Simulation summary

formula & space group & case & theory & remark & result \\
\hline
single water molecule incorporated molecularly or as two hydroxyl groups in amorphous indium gallium zinc oxide (In:Ga:Zn = 1:3:6) & - & at a site beside a void where it rests at charge 0 as two hydroxyls, with O bonded to Ga at 1.86 Å, Ga at 1.90 Å, and O bonded to Zn at 1.97 Å, Zn at 2.04 Å, Zn at 2.07 Å & HSE06 & a learned potential made the glass; not checked against measurements, and a related check on crystals missed; one site in one model & energy of two hydroxyls relative to the intact molecule -1.10 eV \\
amorphous indium gallium zinc oxide with an atomic ratio of In:Ga:Zn = 4:1:1 & - & Zn atom (neighbours O at 1.91, 1.94, 2.05 and 2.08 Å; H at 1.99 Å; nearest metal In at 2.99 Å; 1.99 Å from the defect) at interstitial H (charge 0; as H on metal; nearest metals Zn at 2.0 Å, In at 2.2 Å, Zn at 2.6 Å, In at 2.8 Å and In at 3.1 Å) & HSE06 on r2SCAN geometries & a learned potential made the glass; the structure isn't a minimum in HSE06; the isotropic part lacks core polarization; this form is never the stable one in HSE06 & isotropic value of the ⁶⁷Zn hyperfine A tensor -43.2 MHz; smallest-magnitude principal component of the zinc-67 hyperfine interaction -38.2 MHz; principal ⁶⁷Zn hyperfine coupling constant of intermediate magnitude -41.9 MHz; zinc-67 principal hyperfine parameter A of largest magnitude -49.5 MHz \\
gaseous Si3O3Cl6 (SMILES Cl[Si]1(Cl)O[Si](Cl)(Cl)O[Si](Cl)(Cl)O1) & - & from the crystal with space group P-1, 2 formula units per primitive cell & rev-vdW-DF2 & - & μ 0.00 D; lowest harmonic vibrational wavenumber 21 cm-1; mean Si–Cl bond distance 2.025 angstrom; mean Si–O bond distance 1.640 angstrom \\
reaction RuO(PhEt)* → Ru(PhEt)* + O* on Ru(10-11) & - & PhEt: ethylbenzene & rev-vdW-DF2 & this method missed its lab check & activation energy (Ea) relative to the adsorbed reactant state 0.38 eV \\
Al3Ta & I4/mmm & Ta on Al's site paired with interstitial Al, lowest such form found, D022 structure & r2SCAN + dilute-defect thermodynamics & not checked against measurements & effective defect formation energy E_f,eff from the local Arrhenius slope of concentration at 300 °C, stoichiometric compound 6.10 eV; effective formation energy at 300 °C with 0.2 at.% excess Al 7.50 eV; effective formation energy at 300 °C with 0.2 at.% excess Ta 5.04 eV \\
GaEt3 adsorbed on bare Co(0001) & - & coverage 1.19 per nm², reacted: split into GaC4H10 (on Co) and C2H5 (on Co), 1 Ga-C bond opened & rev-vdW-DF2 & the same calculation in r2SCAN+rVV10 missed its lab check; other products may be lower & reactive adsorption energy relative to the gas-phase molecule (negative = exothermic) -2.01 eV \\
gaseous Cu(NHMe)⁺ & - & doublet, cation of: (methylamido)copper & ωB97X-D3(BJ) & - & distance between Cu and N 1.886 angstrom \\
freestanding Al2O3 thin film with (001) surfaces and 6 cation layers derived from the bulk θ structure (C2/m) & - & 2 NH3 adsorbed per side per 34 Å², (2×1) surface unit cell, indices of the 11.8 × 2.9 × 5.6 Å bulk cell & r2SCAN+rVV10 & not checked against measurements; sensitive to the arrangement of H; the k-mesh can miss a band edge & electron affinity from the bulk CBM, averaged over both surfaces 0.56 eV \\
reaction Me-amd* → CH3CNCH3* + CH3N* on Ni/Si-terminated NiSi(111) & - & Me-amd: N,N'-dimethylacetamidinate & harmonic transition-state theory on r2SCAN+rVV10//rev-vdW-DF2 & the same calculation in rev-vdW-DF2 missed its lab check on barriers & base-10 logarithm of the forward reaction rate constant in s⁻¹ at 200 °C 8.4; base-10 logarithm of the forward reaction rate constant in s⁻¹ at 300 °C 9.2; base-10 logarithm of the forward reaction rate constant in s⁻¹ at 400 °C 9.8; log10 of the backward rate constant in site⁻¹ s⁻¹ at 300 °C and unit coverages 3.4 \\
ZnO(10-10)-supported Ag_6 (clean surface, wurtzite phase) & - & adsorption only, no surface reaction & r2SCAN+rVV10 & this method missed its lab check & energy of the heaped or upright form less the flat-lying form 0.11 eV \\
the gas-phase ligand exchange MoF6 + AlH3 → MoHF5 + AlH2F & - & - & PBE0-D3(BJ)//ωB97X-D3(BJ) & not checked against measurements & reaction enthalpy ΔHr (298 K) -68.1 kJ/mol \\
β-Ga2O3:Si (C2/m) with [Si] = 1.6×10²¹ cm⁻³ (4.17% of the Ga sites) & - & periodically repeated neutral dopants, site with 4 O neighbors and point symmetry m, r2SCAN lattice constants of the pristine host, no SOC & HSE06 on r2SCAN geometries & not checked against measurements & ratio of free-electron concentration to dopant concentration 1; theoretical host bandgap before doping 4.149 eV \\
polar orthorhombic (Pca21) HfO2 with Gd on 6.25% of the cation sites and F on 3.12% of the anion sites & - & 0 GPa, Hf30Gd2O62F2 quasirandom supercell, single configuration, single domain, 1-axis on the long axis, 3-axis on the polarization vector as defined from cubic fluorite & PBEsol & not checked against measurements & piezoelectric stress coefficient e33 -1.28 C m⁻²; piezoelectric stress coefficient e31 -1.50 C m⁻²; piezoelectric stress coefficient e32 -1.32 C m⁻²; piezoelectric stress coefficient e15 -0.22 C m⁻²; piezoelectric stress coefficient e24 0.69 C m⁻² \\
a-InGaO (In:Ga = 1:5) & - & Ga atom (bonded to 4 O at 1.82 to 1.87 Å) (the lower in coupling of 2 such), melt-quench model no. 1, without defects & LAK on r2SCAN geometries & such values missed their lab check; a learned potential made the glass & ⁷¹Ga quadrupole coupling constant (C_Q) -14.1 MHz \\
monoclinic HfO2 & P21/c & In on Hf's site & HSE06 & the host's gap may be too narrow; not checked against measurements & transition level (+/-) above Ev 0.96 eV; transition level (+/-) below Ec 4.72 eV \\
NO adsorbed on Si-terminated IrSi(011) (axes b < a < c) & - & - & RPBE//rev-vdW-DF2 & the same calculation in rev-vdW-DF2 missed its lab check on binding energies & ΔG_ads (harmonic approximation, 200 °C, 10 Pa) 0.32 eV; ΔG_ads (harmonic approximation, 300 °C, 10 Pa) 0.58 eV; ΔG_ads (harmonic approximation, 400 °C, 10 Pa) 0.84 eV \\
LiGa & No. 227 & r2SCAN-optimized geometry & PBEsol + Boltzmann transport with a constant relaxation time & the same calculation in r2SCAN missed its lab check on Hall coefficients for a constant mean free path; may not be converged & initial slope dρ_H/dB of the ordinary Hall resistivity at 295 K (negative if electron-like) 32.4 ×10⁻¹⁰ m³/C \\
gaseous MoCl2Br2 & - & name: dibromodichloromolybdenum & ωB97M-V without VV10//ωB97X-D3(BJ) & not checked against measurements & mean electronic polarisability at zero frequency 17.7 Å3 \\
amorphous SiO2 with 4.1 OH/nm² & - & reaction O-[C6H12BO2]* + MoO2Cl2 → O-MoOCl2(O[C6H12BO2])* at a full inhibitor layer of pinacolborane (bound by HBpin + H* → BC6H12O2* + H2; 2.8 per nm²), A = 1.45 nm² per cell & optB88-vdW//r2SCAN+rVV10 & not checked against measurements; an unconfirmed saddle; one patch of a glass that a learned potential made; the reference layer relaxed to a lower form; the slab has a lower form & energy of the transition state with respect to the separated reactants 0.46 eV; energy barrier with respect to the adsorbed state 1.06 eV \\
aqueous Si-O scission with F⁻ as the etching species (Si(OH)3-OSiH3 cluster for SiO2) & - & 1 M etchant, 3 more waters treated explicitly, associative channel & LC-ωPBE-D3(BJ)/SMD//B3LYP-D4 & this method missed its lab check & complexation free energy at 25 °C (reactant complex minus separated reactants) 13.4 kJ/mol; G(TS1) − G(separated reactants) for Si–F formation at 25 °C 44.3 kJ/mol; ΔG of the adduct intermediate with respect to the separate reactants at 25 °C 34.0 kJ/mol; G(TS2) − G(separated reactants) for the Si–O bond-breaking step at 25 °C 68.0 kJ/mol; G_rel of the product complex (25 °C, reference: infinitely separated reactants) 33.0 kJ/mol \\
O dangling bond (backed by one Si) with added H near the interface of SiO2 on Si(111) & - & at a depth of 4.2 Å in amorphous SiO2 from interface 1 & r²SCAN & one site in one model; shallow levels aren't counted; a lower structure may be missing & most stable charge state over the full Si bandgap 0.00 e \\
amorphous indium gallium zinc oxide with an atomic ratio of In:Ga:Zn = 10:1:1 & - & O atom (of those within 4 Å) whose 1s level changes most at an O vacancy (charge +2) & LAK with a full core hole on r2SCAN geometries & such values missed their lab check; a learned potential made the glass; some sites aren't minima in HSE06; some sites include a lasting rearrangement of the glass & onset energy E_onset of the O K absorption edge at 0.25 Mb (average of 16 site values, 1 eV broadening, calibrated against the measured ZnO peak) 531.25 eV; min E_onset of the O K edge (16 sites, σ_abs = 0.25 Mb, broadening 1 eV, aligned to exp. ZnO peak) 530.50 eV; highest site-resolved O K-edge NEXAFS onset (16 sites, threshold of 0.25 Mb, spectra broadened by 1 eV and calibrated to the experimental peak of ZnO) 532.10 eV; O K-edge NEXAFS onset scatter (1σ, N = 16 sites) 0.45 eV; mean E_onset at the O K edge (3 sites bonded to 3 In + 1 Zn, threshold 0.25 Mb, broadening 1 eV, calibrated to expt. ZnO peak) 531.24 eV; ⟨E_onset⟩ of the O K edge (mean of 6 sites coordinated to 4 In, σ_abs = 0.25 Mb, broadening 1 eV, aligned to exp. ZnO peak) 531.25 eV \\
Cu6 cluster adsorbed on clean RuAl(110) & - & adsorption only, no surface reaction & r2SCAN+rVV10 & this method missed its lab check; the program warned about an electronic state; the slab's magnetism may be an artefact & energy of the heaped or upright form less the flat-lying form 0.74 eV \\
3C-SiC & - & Zn substitutional on C (Zn_{C}), defect charge +1, spin magnetic moment 3 μB & r2SCAN + T-matrix & not checked against measurements; the defect's scattering is probably a little low; a weak resonance can come from the cell's size; leaves out scattering by the defect's spin or reorientation & phonon-scattering resonance frequency f_res 4.2 THz \\